DFT results

Q: What does DD-PBE0 on HSE06 geometries give for Au on Si's site in 3C-SiC in F-43m (3C polytype, charge +2, spin 1/2, about C3v symmetry, nucleus: Au with 4 C at 2.09 to 2.10 Å, part of the defect, 2.1 Å from the atom with the most spin) (remark: transition-metal guests' couplings missed their lab check; the orbital term is left out, and may be large)?
A: The isotropic part of the ¹⁹⁷Au hyperfine tensor is -62.1 MHz and the b(¹⁹⁷Au) (A∥ = A_iso + 2b) is 23.1 MHz.

Task: estimate the DD-PBE0 on HSE06 geometries result for the (Mn_i + Au_Si) complex in diamond cubic silicon in Fd-3m, No. 227 (charge 0, spin 2, about Cs symmetry, nucleus: Au with 4 Si at 2.33 to 2.47 Å and 1 Mn at 2.54 Å, part of the defect, 2.54 Å from the atom with the most spin) (remark: transition-metal guests' couplings missed their lab check; sensitive to the k-mesh; rough, as it's sensitive to the k-mesh; the orbital term is left out, and may be large).
Answer: isotropic part of the ¹⁹⁷Au hyperfine tensor 8.04 MHz and b(¹⁹⁷Au) (A∥ = A_iso + 2b) -2.91 MHz